Compound & System & Theory & Remark & Bader charge on Ti at the site of attack [e] & QTAIM charge of the leaving O atom [e] & q$_{Bader}$(attacking H of the molecule) [e] & QTAIM charge of the transferred H atom [e] \\
\hline
TiO$_{2}$ with an amorphous structure & reaction Ti-O + H2 → Ti-H + H-O of one molecule with one Ti-O bond, product side, one reacting bond of 1.87 Å picked for a low-energy TS, attacked Ti centre bearing 5 O, departing O bearing 3 Ti at 101° and 124° to the reacting bond & r2SCAN+rVV10 & a learned potential made the glass; other bonds change too; reducing the cations instead may be far more favourable; the attacked bond doesn't fully break & 2.26 & -1.31 & -0.49 & 0.68 \\